Task: estimate the r2SCAN result for WAs2 in C2/m (-1% biaxial strain in the (001) plane).
Answer: longest As bond length in the first coordination shell 2.938 Å and strain perpendicular to the (001) plane 0.636 %

Q: What does HSE06 give for BeIn2SnAs2P2 in C2 (at 1 GPa)?
A: The longest As bond length in the first coordination shell is 2.292 Å and the ΔV/V_0 is -1.413 %.

Task: estimate the r2SCAN result for InGa3Sb3As in Pmm2 (+1.5% uniaxial strain along [100]).
Answer: longest As bond length in the first coordination shell 2.567 Å and average strain perpendicular to the loading direction -0.369 %

Q: What does r2SCAN+D3(BJ) give for As4Se5 in P21/m (at 6 GPa)?
A: The longest As bond length in the first coordination shell is 2.467 Å and the ΔV/V_0 is -17.75 %.